Simulation summary

At the r2SCAN+rVV10 level, an SnS-type monolayer of PbSnSSe (Sn and S above, Pb and Se below) (uniform polarization reversal at fixed lattice, s is the path length over all atoms) (remark: not checked against measurements) shows an energy difference ΔE from the initial state, evaluated at s = 0.12 Å of 13.2 meV per 4-atom cell, an energy difference ΔE from the initial state, evaluated at s = 0.24 Å of 38.3 meV per 4-atom cell, an energy difference ΔE from the initial state, evaluated at s = 0.37 Å of 58.3 meV per 4-atom cell, an energy difference ΔE from the initial state, evaluated at s = 0.51 Å of 63.7 meV per 4-atom cell, an energy difference ΔE from the initial state, evaluated at s = 0.6 Å of 61.7 meV per 4-atom cell and an energy difference ΔE from the initial state, evaluated at s = 0.73 Å of 47.5 meV per 4-atom cell.